Computed values

The (001) surface plane of beta-antimony trioxide (film 8.1 angstroms in thickness) was studied in GGA-PBEsol, where its electron affinity equals 3.6 eV.
Within rSCAN, a freestanding sheet of BrClN₂Ti₂ [R3m] (3L) (remark: doubtful) is found to have an electron affinity of 5.4 eV.
Within GGA-PBEsol, the (100) surface plane of HfO₆SnSr₂ [I4/m] (film 8.7 angstroms in thickness) is found to have an electron affinity of 3.4 eV.
The (112̄0) surface plane of CdHgS₄Zn₂ [P3m1] (film 8.0 angstroms in thickness) was studied in vdW-DF-cx, where its electron affinity equals 4.0 eV.
A freestanding sheet of MoS₆TiW [Cm] (1-layer-thick film) was studied in PBE+D3(BJ), where its electron affinity equals 5.7 eV.
Within GGA-PBEsol, the (112̄0) surface plane of AlAsGaN [P3m1] (film 7.0 angstroms in thickness) is found to have an electron affinity of 4.0 eV.
Within PBE0@PBE, the (112̄0) surface plane of ClF₃Sr₂ [R3m] (film 8.3 angstroms in thickness) is found to have an electron affinity of 0.8 eV.
Within GGA-PBEsol, the (010) surface plane of monoclinic hafnium oxide (film 10.3 angstroms in thickness) is found to have an electron affinity of 1.8 eV. Experimentally, HfO2 (phase not stated) has an electron affinity of 2.7 eV.